{"formula": "Ru(0001) surface with a 1/4 ML p(2×2) oxygen adlayer in hcp hollow sites", "case": "surface Ru atom (bonded to O and 9 Ru, and to Ge of the adsorbate; 1.1 Å below the adsorbate-free surface's top heavy atom) beside reacted GeH4 (split into GeH3 (on Ru) and H (on Ru)), coverage 0.99 per nm²", "xc": "r2SCAN on r2SCAN+rVV10 geometries", "remark": "other products may be lower", "net Bader charge of the ruthenium atom in the ground state [e]": 0.23, "Bader charge on Ru in the core-hole state, including the charge of the hole [e]": -0.09}